First-principles data

Compound & Symmetry & Functional & Remark & Result & experiment \\
\hline
KBaRhO3 & C2/m & r2SCAN & - & EFG tensor eigenvalue V$_{zz}$ for K 1.05 ×10²¹ V/m²; EFG asymmetry (K) 0.97; K quadrupolar coupling magnitude 1.54 MHz; highest ν$_{NQR}$(K) 0.880 MHz; EFG tensor eigenvalue V$_{zz}$ for Ba 4.93 ×10²¹ V/m²; EFG asymmetry (Ba) 0.81 & - \\
LaGa2Sn & P4/mmm & r2SCAN & - & per-atom electron population of the occupied La(5d) states 2.5; barycentre of the filled part of the La 5d band referenced to the Fermi energy -2.57 eV; per-atom electron population of the occupied La(4f) states 0.2; barycentre of the filled part of the La 4f band referenced to the Fermi energy -1.34 eV; per-atom electron population of the occupied Ga(4s) states 1.3; barycentre of the filled part of the Ga 4s band referenced to the Fermi energy -5.53 eV & - \\
Na$_{2}$AgNpO$_{6}$ & C2/m, monoclinic & r2SCAN & Its Ag is formally divalent, but has no moment here. Opposed spins weren't tried, and may lie lower and have a far wider gap, so this state and its values may be false & shortest Np–O bond length 1.84 angstrom; shortest Ag–O bond length 1.99 angstrom; shortest Na–O bond length 2.29 angstrom & - \\
C28H20N4O10 & P-1 & HSE06 & - & calculated band gap 1.58 eV & - \\
C$_{13}$H$_{15}$ClN$_{2}$O & P2$_{1}$, monoclinic & r2SCAN+rVV10 & - & bulk-to-shear modulus ratio 2.07; longitudinal wave velocity 3.95 km/s; transverse sound velocity 2.14 km/s; average acoustic velocity 2.39 km/s; Debye temperature (Θ$_{D}$) 343 K; minimum lattice thermal conductivity κ$_{min}$ 1.1 W m⁻¹ K⁻¹ & - \\
ScTiS & P4/nmm, tetragonal & r2SCAN & - & Ti quadrupolar coupling magnitude 4.47 MHz; highest ν$_{NQR}$(Ti) 0.940 MHz; EFG tensor eigenvalue V$_{zz}$ for S 0.48 ×10²¹ V/m²; EFG asymmetry (S) 0.70; S quadrupolar coupling magnitude 0.800 MHz; highest ν$_{NQR}$(S) 0.431 MHz & - \\
spinel CuIn$_{5}$S$_{8}$ & - & r2SCAN & - & hull distance 0.0 meV/atom; cohesive energy 3.56 eV/atom; D$_{calc}$ 4.81 g cm⁻³ & Cu0.5In2.5S4 (alloy, spinel, Fd-3m): density = 4.85 g/cm³ (X-ray density) \\
Bi3Al5S12 & Ia-3d & r2SCAN shifted to the HSE06 gap + spin-orbit coupling & - & direct-transition absorption coefficient α(589 nm) 0.00 per μm; ideal solar conversion efficiency of a 0.5 micron thick PV cell without phonon-assisted absorption 16.0 % & - \\
Ba4Te3 & R-3m & r2SCAN+rVV10 & - & avg. Bader vol. (Ba) 38.1 Å^3; avg. Bader vol. (Te) 56.5 Å^3 & - \\
Nb14RhPt & Cmmm & r2SCAN & - & hyperbolic bandwidth 0.00 eV; interband ε$_{2}$ averaged over 800–2500 nm 69 & - \\
Sr$_{2}$Ag$_{3}$ZnAl$_{4}$ & P-4m2, tetragonal & r2SCAN & - & shortest Ag–Al bond length 2.62 angstrom; shortest Zn–Al bond length 2.62 angstrom; shortest Sr–Ag bond length 3.42 angstrom & - \\
CrMnP$_{2}$ & Pmc2$_{1}$, orthorhombic & r2SCAN & - & Cr-3d N(E$_{F}$) per eV per Cr atom 0.52; Mn-3d N(E$_{F}$) per eV per Mn atom 0.75; P-3p N(E$_{F}$) per eV per P atom 0.21 & - \\
HfTiZnAl & P4mm & r2SCAN & - & EFG tensor eigenvalue V$_{zz}$ for Hf 9.61 ×10²¹ V/m²; EFG asymmetry (Hf) 0.00; Hf quadrupolar coupling magnitude 783 MHz; highest ν$_{NQR}$(Hf) 168 MHz; EFG tensor eigenvalue V$_{zz}$ for Ti 1.47 ×10²¹ V/m²; EFG asymmetry (Ti) 0.00 & - \\
Sr$_{2}$Mn$_{2}$OSe$_{2}$F$_{2}$ & I4/mmm, tetragonal & r2SCAN & - & largest sphere-integrated spin magnetisation 3.94 Bohr magnetons; average spin splitting in the highest 1 eV of occupied states 0.528 eV; average spin splitting in the lowest 1 eV of unoccupied states 0.24 eV & - \\
MnSn & P6/mmm, hexagonal & r2SCAN & - & elastic tensor component C$_{11}$ 129 GPa; elastic tensor component C$_{12}$ 34.0 GPa; elastic tensor component C$_{13}$ 23.5 GPa; elastic tensor component C$_{33}$ 149 GPa; elastic tensor component C$_{44}$ 43.7 GPa & - \\
Sr$_{8}$Mg$_{2}$In & Imm2, orthorhombic & r2SCAN & - & enthalpy of formation -0.11 eV/atom & - \\
Tl$_{2}$Np$_{2}$O$_{7}$ & C2/m, monoclinic & r2SCAN & - & hull distance 33 meV/atom; cohesive energy 5.43 eV/atom; D$_{calc}$ 8.48 g cm⁻³; formation energy E$_{f}$ calculated with spin–orbit coupling (SOC) -2.451 eV/atom & - \\
Sc2Ru2C3 & C2/m & r2SCAN & - & interband imaginary permittivity ε″ at 3 eV 11; interband imaginary permittivity ε″ at 5 eV 9.5 & - \\
AuSb & Fm-3m, cubic & r2SCAN & - & interband imaginary permittivity ε″ at 0.5 eV 30; interband imaginary permittivity ε″ at 0.75 eV 31; interband imaginary permittivity ε″ at 1 eV 26; interband imaginary permittivity ε″ at 1.25 eV 20; interband imaginary permittivity ε″ at 1.5 eV 18; interband imaginary permittivity ε″ at 2 eV 17 & - \\
alpha-Cu$_{2}$V$_{2}$O$_{7}$ & - & r2SCAN & - & V quadrupolar coupling magnitude 5.26 MHz; highest ν$_{NQR}$(V) 1.09 MHz & - \\
Ba3LaAu4 & Pm & r2SCAN & - & ρλ figure of merit along the worst transport axis 30.4 ×10⁻¹⁶ Ω m² & - \\
LaAuAs & P63/mmc & r2SCAN & - & lightness (L*) 70; a* 6; b* value -5; chroma in the CIE L*a*b* colour space 8 & - \\
Ag$_{3}$BiF$_{6}$ & P2$_{1}$/c, monoclinic & r2SCAN & - & elastic tensor component C$_{46}$ 0.2 GPa & - \\
Ge2TeI2 & R-3m & r2SCAN+rVV10 & - & enthalpy of formation -0.18 eV/atom & - \\